Simulation summary

We ran PBEsol+D3(BJ) on MgAlBF8 in Cm and found that its E_form is -3.2 eV per atom.
We ran r²SCAN on Cs2Pb2I3Cl2Br in Amm2 and found that its E_form is -1.5 eV per atom.
When AgCdCsO2 in #12 is calculated with r2SCAN+D3(BJ)-ATM (remark: doubtful: it includes the strain energy of another functional's geometry), the E_form is -0.8 eV per atom.
We ran SevenNet-l3i5 (machine-learned potential) on NaO2Sm in #141 and found that its E_form is -2.7 eV per atom.